DFT results

We ran r²SCAN on migration of the carbon interstitial in Ti2AlN in P63/mmc (at rest C takes a site of N and pushes that atom out, at the highest saddle for diffusion in three dimensions, C next to 1 N) and found that its shortest C-N distance is 1.39 Å, its distance of C from the nearest ideal N site is 1.10 Å and its length of C's hop is 2.07 Å.